HSE06+D3(BJ) run on 1T-NbS₂ (P3̄m1), S-site Bi (BiS), 1 of 18 replaced (remark: doubtful: it includes the strain energy of another functional's geometry) finished: substitution energy = 1.85 eV
vdW-DF3-opt1 run on Ge4Sn3Si3C6 (Cm) (remark: doubtful: it includes the strain energy of another functional's geometry) finished: formation energy = 0.48 eV per atom
TPSS run on tetragonal K₂SBrCl₅ (I4mm) finished: mean electron effective mass = 0.56 electron masses
DD-PBE0 run on rhombohedral Ga₂PbBr₆ (R3), neutral Br vacancy (VBr) (site 2 of 2), 36-atom host supercell finished: calculated gap between filled and empty levels = 2.123 eV, net spin moment of the cell = 1 μB, largest spin moment on one atom = 0.231 μB
r²SCAN run on tetragonal YBiV₂O₈ (I4̄m2) finished: shear modulus (Hill average) = 44.86 GPa, Young's modulus (Hill average) = 120.9 GPa, energy of mixing from BiVO4 and YVO4 in the I41/amd structure = 4.875 meV/atom, Poisson's ratio (Hill average) = 0.348, longitudinal speed of sound in a polycrystal = 6.041 km/s, transverse speed of sound in a polycrystal = 2.917 km/s
GGA-PBEsol run on triclinic Pb₄Sn₃S₂Te₅ (P1), Sn-site Li (LiSn) (next to 3 S and 3 Te), 1 of 6 replaced finished: lattice constant a = 4.325 Å, lattice constant b = 9.803 Å, lattice constant c = 10.77 Å, mean distance from the doped site to its 6 nearest neighbours = 3.048 Å, change in volume per atom = -2.113 %
HSE06 run on monoclinic Ti₃B₄ (C2/m), Ti-site Sn (SnTi) (7-fold site), 1 of 15 replaced finished: density of states within about 0.4 eV of the Fermi level = 0.218 states/eV per atom
BLYP run on CrB-type ZrSi(100), film thickness 7.5 Å finished: work function = 3.66 eV
HSE06 run on Ti5Ge2Sb (I4/mcm), neutral Ti interstitial, 32-atom cell, from the pure elements (remark: doubtful: it includes the strain energy of another functional's geometry) finished: formation energy = 3.26 eV
r²SCAN run on Ti4Au4AlIn3 (Imm2) finished: bulk modulus = 129 GPa
r²SCAN run on trigonal silver fulminate (AgNCO) (R-3) finished: calculated widest gap near the Fermi level = 3.317 eV, calculated gap between filled and empty levels = 3.317 eV
r²SCAN run on Mg2Zn3Se2Te3 (R3m), (11-20) surface, 4.3 Å film finished: electron affinity = 3.01 eV
r2SCAN+SOC run on Ba4MgAg2 (P63/mmc), Au substituting for Ag, 1 in 12 finished: density of states within about 0.4 eV of the Fermi level = 0.907 states/eV per atom
GGA-PBEsol run on trigonal Ni₂CuIn₂ (P3̄m1) finished: density of states within about 0.2 eV of the Fermi level = 0.580 states/eV per atom
MACE-MPA-0 (machine-learned potential) run on Fe2Co2Ge (R-3m) finished: bulk modulus = 207 GPa
MACE-MPA-0 (machine-learned potential) run on tetragonal Hf₂RuRh (P4/mmm) finished: shear modulus (Hill average) = 54.75 GPa, Young's modulus (Hill average) = 148.3 GPa, elastic constant C11 = 250.4 GPa, elastic constant C12 = 140.6 GPa, elastic constant C13 = 133.4 GPa, elastic constant C33 = 214.7 GPa
r²SCAN run on LaNiCu11 (P-1), neutral Cu vacancy (next to 12 Cu, 1 La and 1 Ni), 26-atom cell finished: density of states within about 0.4 eV of the Fermi level = 0.368 states/eV per atom
r²SCAN run on In3Ga2Al2As7 (P1), neutral Ga vacancy (site 1 of 2), 28-atom cell finished: mean outward shift of the defect site's first shell of neighbours = -0.142 Å, largest shift of a host atom = 0.178 Å
r²SCAN run on triclinic MgGa₂S₂Te₂ (P1) finished: elastic Debye temperature = 236.1 K
PET-MAD-S 1.6 (machine-learned potential) run on cubic MgZrRhIn (F4̄3m), Zr-site Sc (ScZr), 1 of 16 replaced finished: substitution energy = -0.43 eV
PET-OMAD-S (machine-learned potential) run on orthorhombic Sr₂Al₃ (Cmcm) finished: formation energy = -0.20 eV per atom
GGA-PBEsol run on orthorhombic CsRbLiDyBr₆ (Pmmm) finished: density = 4.411 g/cm³, mean distance to the nearest neighbour = 2.946 Å, lattice constant a = 5.537 Å, lattice constant b = 7.661 Å, lattice constant c = 7.698 Å, mean distance from Rb to its 12 nearest neighbours = 3.856 Å
r²SCAN run on baddeleyite (ZrO₂), Zr-site Ag (AgZr), 1 of 8 replaced finished: net spin moment of the cell = 1 μB, largest spin moment on one atom = 0.303 μB
SG4 run on MgScGa (P-62m) (remark: doubtful: it includes the strain energy of another functional's geometry) finished: formation energy = -0.44 eV per atom
MS-B86bl run on monoclinic Sc₂CoSi₂(010) (C2/m), film thickness 7.8 Å finished: calculated band gap = 0.00 eV
GGA-PBEsol run on rhombohedral Li₂CaAg₂P₂(112̄0) (R3̄m), film thickness 10.6 Å finished: ionization potential = 4.21 eV
N12 run on L12 AuCu3 (Pm-3m), Ni substituting for Au, 1 in 8 finished: density of states within about 0.4 eV of the Fermi level = 0.278 states/eV per atom
r2SCAN+D3(BJ) run on monoclinic PtTeSe₄ (C2/m) finished: density of states within about 0.4 eV of the Fermi level = 0.351 states/eV per atom
r2SCAN+SOC run on orthorhombic HfRhAs (Pnma) (remark: doubtful) finished: density of states within about 0.4 eV of the Fermi level = 0.211 states/eV per atom
HSE06 run on monoclinic Cs₂TlSb(010) (P2₁/m), film thickness 7.1 Å finished: calculated smallest direct gap = 0.753 eV
r2SCAN+rVV10 run on hexagonal W₄SiSe₇ (P6̄m2), two dopants in close proximity finished: calculated gap between filled and empty levels = 0.064 eV
r2SCAN+rVV10 run on tetragonal Ni₃Fe(100) (P4/nmm), film thickness 3.7 Å (remark: doubtful: it includes the strain energy of another functional's geometry) finished: surface energy = 2.75 J/m²